Formula  Space group  Case  Method  DOS within ~0.4 eV of E$_F$ [states/eV per atom]
Sr$_2$TiNbO$_6$  I4/m, #87  Sc incorporated on the Sr sublattice, 1 out of 6  SCAN  0.313
MgLu2  R32  -  PBEsol  1.250